Simulation summary

Al4 Cu1 Ni1 W2 (P4/mmm, #123), neutral Ni-on-Cu antisite defect, 32-atom cell by PBEsol => density of states within about 0.4 eV of the Fermi level 0.756 states/eV per atom
Ag1 Mg1 Sb1 (I-4m2, #119), neutral Ag-on-Mg antisite defect, under +1.2% of biaxial strain in the (001) plane, 24-atom cell by PBEsol => density of states within about 0.4 eV of the Fermi level 0.193 states/eV per atom